Computed values

Compound & Case & Method & Remark & Stable charge with the Fermi level at the VBM of amorphous InGaZn4O7 [e] & Stable charge with the Fermi level at the CBM of amorphous InGaZn4O7 [e] \\
\hline
V_O + 2 F near the a-Al2O3/a-InGaZn4O7 interface & 0.2 Å into the amorphous Al2O3 from interface 1 & HISS & one site in one model; shallow levels aren't counted & 2 & 0.00 \\